First-principles data

Task: estimate the DFT (PBE) result for monoclinic La2YLuO6 (Pm) (remark: doubtful).
Answer: average electron effective mass 1.69 m_e

Q: What does TPSS give for Ba2HfPbO6 (P4/mmm)?
A: The average electron effective mass is 0.20 m_e.